Calculated properties

## Mg$_{16}$IrAl$_{12}$ (Cm)
r2SCAN results
states at the Fermi level: 0.34 per eV per atom

## VAl$_{14}$ (P4$_{2}$/mnm)
r2SCAN results
electrons per atom (filled shells, V 3d): 4.2
band centre from the Fermi level (filled shells, V 3d): -1.62 eV
electrons per atom (filled shells, Al 3p): 2.1
band centre from the Fermi level (filled shells, Al 3p): -4.43 eV

## Y$_{10}$SiSb$_{5}$ (Pmc2$_{1}$)
r2SCAN+rVV10 results
electrons per atom (filled shells, Sb 5p): 3.8
band centre from the Fermi level (filled shells, Sb 5p): -3.11 eV

## RbTl$_{2}$PaTe$_{4}$ (P2/m)
r2SCAN+rVV10 results
electron mass (along [101]): 4.1 m_e
electron mass (along b): 4.6 m_e

## Ti2AuAl (P4/mmm)
r2SCAN results
states at the Fermi level: 0.52 per eV per atom

## C$_{12}$H$_{12}$CrO$_{6}$ (R3)
r2SCAN+rVV10 results
energy above hull: 294 meV/atom
cohesive energy: 4.97 eV/atom
density: 1.72 g/cm³

## CeHBr$_{2}$ (R3m)
r2SCAN+rVV10 results
electrons per atom (filled shells, Ce 5d): 1.8
electrons per atom (filled shells, Ce 4f): 1.2
band centre from the valence band top (filled shells, Ce 4f): -0.25 eV
electrons per atom (filled shells, H 1s): 1.1
band centre from the valence band top (filled shells, H 1s): -3.34 eV
electrons per atom (filled shells, Br 4p): 5.3

## Y$_{2}$MoRu$_{5}$B$_{2}$ (P4/mbm)
r2SCAN results
interband ε2 (0.5 eV): 46
interband ε2 (0.75 eV): 36
interband ε2 (1 eV): 28
interband ε2 (1.25 eV): 26
interband ε2 (1.5 eV): 28
interband ε2 (2 eV): 31